Calculations on a Cuᵢ center in elemental silicon-I (charge 0, spin 1/2, about Td symmetry, nucleus: Si with 4 Si at 2.35 to 2.36 Å, 9.73 Å from the atom with the most spin, mean of 12 alike) with PBEsol on HSE06 geometries (remark: probably depends on the cell's size) yield a site spin magnetisation (Voronoi-cell integration) of 0.005 electrons. Calculations on Zr(Hf)-Y(Hf) in monoclinic hafnium dioxide (P2₁/c, monoclinic) (charge 0, spin 1/2, about C1 symmetry, nucleus: Hf with 7 O at 2.05 to 2.18 Å, 2.16 Å from the atom with the most spin) with PBEsol on HSE06 geometries yield a site spin magnetisation (Voronoi-cell integration) of -0.010 electrons. Calculations on Os on Si's site in 4H-SiC (P63mc) (4H polytype, charge -1, spin 1/2, on the hexagonal site of Si, about Cs symmetry, nucleus: Si with 4 C at 1.87 to 1.90 Å, 3.09 Å from the atom with the most spin) with HSE06 hybrid DFT yield a site spin magnetisation (Voronoi-cell integration) of 0.035 electrons, a s-projected spin magnetization within the atom's PAW sphere of 0.003 electrons, an atomic p spin population ρp (PAW sphere) of 0.003 electrons and a d-projected spin magnetization within the atom's PAW sphere of 0.006 electrons. Calculations on a S(O) center in ordered Hf₀.₅Zr₀.₅O₂ (Pc, monoclinic) (polar orthorhombic phase, Hf and Zr in alternate (001) planes, charge -1, spin 1/2, on the O site with 1 Hf and 2 Zr at a mean 2.11 Å, about C1 symmetry, nucleus: Zr with 7 O at 2.01 to 2.34 Å, 3.83 Å from the atom with the most spin) with HSE06 hybrid DFT yield a site spin magnetisation (Voronoi-cell integration) of 0.022 electrons, a s-projected spin magnetization within the atom's PAW sphere of 0.002 electrons and a d-projected spin magnetization within the atom's PAW sphere of 0.017 electrons.